First-principles data

An interstitial K atom complexed with O-site C in quartz (SiO2) in P3_221, trigonal (charge +1, spin 1, about C1 symmetry, nucleus: K with 6 O at 2.43 to 2.85 Å and 1 C at 2.75 Å, part of the defect, 2.75 Å from the atom with the most spin) was studied in PBEsol on HSE06 geometries, where its ³⁹K nuclear quadrupole coupling constant (NQCC), eQV_zz/h equals -5.31 MHz and its site spin magnetisation (Voronoi-cell integration) equals 0.037 electrons.
Within r2SCAN ΔSCF on HSE06 geometries, a Si atom (bonded to 1 H at 1.47 Å, 1 O at 1.78 Å and 2 C at 1.85 Å; 0.7 Å from the defect's centre; 0.1 Å into the 4H-SiC from the interface) at a Si dangling bond (backed by three C) with added H (charge +1; spin moment 1 μB; 0.5 Å into the amorphous SiO2 from the interface) in a stack of 4H-SiC(1-100) with an overlayer of SiO2 (remark: atoms' shifts narrowly missed their lab check; one small model of the interface; the mean of any spin-split line; the defect has rebonded away from its first site; the frozen core made Si's shifts 12% too large in test molecules) is found to have a XPS binding-energy shift of Si 2p from the same atom's defect-free value of 1.94 eV.
An O atom (bonded to 2 In and 2 Ga at 1.97 to 2.28 Å) in amorphous InGaO_x (In/Ga = 1/1) (undefected host, quenched structure no. 7) was studied in r2SCAN (remark: such values missed their lab check; a learned potential made the glass), where its ¹⁷O quadrupolar coupling constant C_Q equals -3.56 MHz and its asymmetry parameter of the nuclear quadrupole interaction equals 0.54.
Within HSE06 at r2SCAN's lattice, Si on Hf's site in HfO2 in Pca21 (charge -1, C1 symmetry, local vibrational mode: the only one, mainly a stretch of O-Si) (remark: its lab check passed, but had no case like this; may lie within the host's longitudinal optical band) is found to have a vibrational frequency in the harmonic approximation of 838 1/cm.
Within r2SCAN, Cl on C's site next to a vacancy of Si in 4H-SiC in P63mc (on the hexagonal site of C and the quasi-cubic site of Si, net spin 1 μB at charge 0 and 0 μB at charge -1) (remark: such energies were too low in their lab check) is found to have a vertical PL energy, conduction band electron captured by the defect at q = 0 of 0.70 eV, a vertical photoionization energy for electron emission from charge state -1 of 1.32 eV, an Eem for hole capture at q = -1 (vertical, if radiative) of 1.29 eV and a vertical photoionisation energy for hole release from charge state 0 of 1.91 eV.
Within LAK on r2SCAN geometries, an O atom (bonded to 2 In and 2 Ga; to 2 In and 1 Ga without the defect; 3.15 Å from the defect) at interstitial H (charge -1; as a hydroxyl; nearest metals In at 2.6 Å, In at 2.6 Å, Ga at 2.7 Å, In at 2.7 Å and Ga at 3.0 Å) in a-In–Ga–Zn–O with cation ratio In:Ga:Zn = 3:2:1 (remark: such values missed their lab check; a learned potential made the glass; it may ionize in a larger cell; metals trap two of the electrons, and in HSE06 such forms are almost never as stable as charge +1) is found to have a ¹⁷O quadrupolar coupling constant C_Q of -2.21 MHz.
An O atom (bonded to 3 Ga at 1.80 to 1.93 Å) in amorphous InGaO_x (In/Ga = 1/5) (undefected host, quenched structure no. 7) was studied in r2SCAN (remark: such values missed their lab check; a learned potential made the glass), where its ¹⁷O quadrupolar coupling constant C_Q equals 5.59 MHz and its asymmetry parameter of the nuclear quadrupole interaction equals 0.61.
CH2OH adsorbed on the (10-15) surface of ruthenium precovered with 0.6 p-cymene per nm² (1.69 nm² cell, cymene: p-cymene) was studied in RPBE//rev-vdW-DF2 (remark: the same calculation in rev-vdW-DF2 missed its lab check on clean surfaces; the search may have missed a lower arrangement of the layer; the clean surface's cell may differ in width), where its weakening of adsorption relative to the clean surface (positive if weaker) equals 0.11 eV.
Within HSE06 ΔSCF on r2SCAN geometries, Si on Zr's site next to a vacancy of O in monoclinic ZrO2 in P21/c (charge 0, on the O site with 3 Zr at 2.05 to 2.16 Å, atom: Zr with 6 O at 2.02 to 2.18 Å, 2.2 Å from the defect) (remark: such values missed their lab check, which had only other elements) is found to have an EB(Zr 3d) − EB(Zr 3d, perfect crystal) of 0.14 eV.
Within RPBE, diffusion of C along the Σ9 (221)[1-10] symmetric tilt grain boundary of fcc Au (remark: the same calculation in r2SCAN missed its lab check) is found to have a substitutional carbon energy relative to the most stable carbon state there of 0.21 eV and an energy of the C interstitial relative to the lowest-energy C configuration there of 0.00 eV.
anatase TiO2:Zn,H (1 Zn replacing Ti, 2 interstitial H, 16-formula-unit cell) (fully optimized lattice, most stable atomic arrangement found) was studied in r2SCAN+rVV10 (remark: this method missed its lab check; the rutile cell can't hold a distortion that may lower it; these methods wrongly put other TiO2 phases below rutile), where its total-energy difference (this phase minus rutile) equals 25.9 meV per formula unit.
Within vdW-DF2, RuCp2/Pt(111) (clean surface) (0.94 intact molecules per nm²) (remark: the same calculation in r2SCAN+rVV10 missed its lab check; partly dissociated, with a bond stretched by over 18%) is found to have an adsorption energy, defined as E(adsorbate/surface) − E(surface) − E(free adsorbate) of -0.64 eV.
gaseous SbH2(NEtMe) (name: (ethylmethylamido)dihydridoantimony) was studied in G0W0@ωB97X-D3(BJ)//ωB97X-D3(BJ) (remark: not checked against measurements), where its EB of occupied level 14 (numbered from the HOMO, degenerate levels grouped) equals 23.9 eV and its EB of occupied level 15 (numbered from the HOMO, degenerate levels grouped) equals 27.5 eV.
SiH2I2 adsorbed on Si-terminated IrSi(011) (axes b < a < c) precovered with 2.5 CH2CHCH2 per nm² (A = 1.57 nm²) was studied in optB88-vdW//rev-vdW-DF2 (remark: the same calculation in rev-vdW-DF2 missed its lab check on clean surfaces; it may split as it lands), where its energy of adsorption (negative = exothermic) equals -0.60 eV.
hydrogen interstitial in a-SnO2 (number of atoms: 156, sample index: 4, Fermi level: CBM, reference: ½H2) was studied in DD-PBE0 (remark: a learned potential made the glass; not checked against measurements; includes a lasting rearrangement of the glass), where its formation energy of a hydroxyl with two nearby trapped electrons at the most stable site in charge state -1 equals -1.19 eV.
Within r2SCAN on HSE06 geometries, Ga-site Zn complexed with Ga-site In in β-Ga2O3 (charge 0, spin 1/2, on the Ga site with 4 O at a mean 1.84 Å and the Ga site with 6 O at a mean 2.00 Å, about Cs symmetry, nucleus: O with 1 Zn at 2.02 Å and 2 Ga at 2.05 Å, with the most spin) (remark: in a test radical the isotropic part was over 25% off the all-electron value) is found to have a Fermi contact hyperfine coupling a_iso of ¹⁷O of -91.1 MHz and an anisotropic part b of the ¹⁷O hyperfine interaction (A∥ = a_iso + 2b) of -110 MHz.
The reaction Zn(OiPr)* + F* + iPrOH(g) → Zn(OiPr)2* + HF(g) at a top Zn atom (originally bonded to 5 F) on ZnF2(110) slab (cell area 1.65 nm²) was studied in HSE06-D3(BJ)//r2SCAN+rVV10 (remark: not checked against measurements; a state may be metastable), where its reaction energy ΔE for taking up the ligand equals 0.59 eV.
Within DD-PBE0 on HSE06 geometries, an O vacancy complexed with Hf-site La in ordered Hf0.5Zr0.5O2 in Pc, monoclinic (polar orthorhombic phase, Hf and Zr in alternate (001) planes, charge -2, spin 1/2, on the O site with 2 Hf and 1 Zr at a mean 2.11 Å, about C1 symmetry, nucleus: Zr with 6 O at 2.05 to 2.38 Å, 5.06 Å from the atom with the most spin) (remark: hardly checked against measurements for such a metal; much of the isotropic part may be the PAW potential's error; the isotropic part is numerically unsure by about 3 MHz; the orbital term is left out, and may be large; the isotropic part lacks core polarization) is found to have a ⁹¹Zr isotropic hyperfine coupling constant of 19.1 MHz.
Al(111) with 25% of its top-layer atoms replaced by Cu was studied in r2SCAN+rVV10 (remark: the added element's arrangement is assumed), where its surface d-band centre of Cu, referenced to the Fermi energy equals -3.31 eV.
Within HSE06-D3(BJ)//r2SCAN+rVV10, the ligand transfer F* + AlCl(CH3)2 → Cl* + AlF(CH3)2, which hands Cl to a top In atom (originally bonded to 6 F; already with 1 Cl in place of as many F) on InF3(01-12) slab (cell area 1.17 nm²) (remark: not checked against measurements; other bonds change too) is found to have a ΔE (most strongly bound state found → separated products) of 2.36 eV.
Al-site Ge in intermetallic Ni2Al3 in P-3m1, trigonal (most stable of the symmetry-inequivalent sites, chemical-potential limits from the pure elements or the onset of spontaneous vacancies, other compounds neglected) was studied in RPBE on r2SCAN geometries (remark: not checked against measurements), where its defect formation energy of dissolved Ge, Ni-rich chemical potentials, bulk Ge reference equals -0.53 eV and its defect formation energy of dissolved Ge, Al-rich chemical potentials, bulk Ge reference equals 0.47 eV.
Within HSE06, a P-vacancy complex in diamond-cubic Ge (ground-state configuration in each charge state) is found to have a lowest principal elastic dipole moment at charge 0 (positive sign: defect expands the lattice) of -20.4 eV, an intermediate principal elastic dipole component, charge 0 (sign convention: positive = expansive) of -8.8 eV and a P1 in the 0 charge state (elastic dipole principal values ordered P1 ≥ P2 ≥ P3, positive for dilatation of the crystal) of 1.3 eV.
SiH3Cl adsorbed on Si-terminated C54-TiSi2(111) precovered with 4.4 CH3CH(CH3)O per nm² (1.36 nm² cell) was studied in RPBE//rev-vdW-DF2 (remark: the same calculation in rev-vdW-DF2 missed its lab check on clean surfaces; the surface itself rearranges; the layer rearranges into a lower form than its reference; an adsorbed state may be short-lived; a pose with a barely broken bond is lower; the search may have missed a lower arrangement of the layer), where its weakening of adsorption relative to the clean surface (positive if weaker) equals -0.05 eV.
Within r2SCAN on r2SCAN+rVV10 geometries, a Sb atom (in C4H10O2Sb; bonded to 2 O, and to O of the surface) of the adsorbed product of the step O-H* + Sb(OEt)3 → O-Sb(OEt)2* + EtOH on surface-hydroxylated (0001) α-Al2O3 (areal density of bridging OH = 15.3 nm⁻²) (coverage = 0.73/nm2) (remark: the product may have lower forms; less sure, as electrons probably drifted into a level that the hole pulls down) is found to have a final-state Bader charge of Sb, including the core-hole charge of 2.29 e and a number of electrons gained by the adsorbate on core-hole formation from Bader analysis, which overestimates the charge transfer of 0.31.